Computed values

Within DFT (r2SCAN), cleavage along a (111) plane doped with Ag at Al sites in Al (space group Fm-3m, #225) (3.63 Ag atoms/nm² (1 per 4 primitive surface cells), charge-neutral supercell, cleaved between atomic layers 2.30 Å apart, Ag on the relaxed cleavage surface) is found to have a work function (of the face with Ag) of 4.1 eV.
The (111) surface of Rh2Si (space group Pnma) (outer planes as cut: Rh/Rh/Si/Si at depths of 0.0/0.2/0.8/1.0 Å, axes: 5.5 × 3.9 × 7.4 Å) was studied in RPBE//rev-vdW-DF2 (remark: not checked against measurements), where its work function equals 4.2 eV.
a ZrSi2(130) slab (space group Cmcm, #63) (outer planes as cut: Zr/Si/Si/Zr at depths of 0.0/0.1/1.0/1.1 Å, axes: 3.7 × 14.8 × 3.7 Å) was studied in rev-vdW-DF2 (remark: not checked against measurements), where its work function equals 3.6 eV. As measured, ZrSi2 (Cmcm) has a work function of 3.9 eV.
a HfSi(210) slab (space group Pnma, #62) (outer planes as cut: Si2/Hf2/Hf2/Si2 at depths of 0.0/0.2/0.7/0.8 Å, axes: 6.9 × 3.8 × 5.2 Å) was studied in rev-vdW-DF2 (remark: not checked against measurements), where its work function equals 4.4 eV.
a RuSi(210) slab (space group Pm-3m, #221) (outer planes as cut: Ru/Si/Ru/Si at depths of 0.0/0.7/1.3/2.0 Å) was studied in r²SCAN+rVV10//rev-vdW-DF2 (remark: not checked against measurements), where its work function equals 4.3 eV.
Cu_ML/Ta(110) (pseudomorphic) was studied in DFT-PBEsol (remark: the added element's arrangement is assumed), where its work function equals 3.9 eV.
a MoSi2(110) slab (space group I4/mmm, #139) (C11b crystal cleaved between atomic layers separated by 2.26 Å, 15.8 Å slab ending in Mo and Si at both top and bottom, after relaxation in the 1×1 surface unit cell) was studied in DFT (r2SCAN), where its work function equals 4.1 eV. As measured, MoSi2 (I4/mmm) has a work function of 4.73 eV.
Ti(0001) under 1.5% of biaxial tension was studied in DFT-PBEsol, where its work function equals 4.4 eV.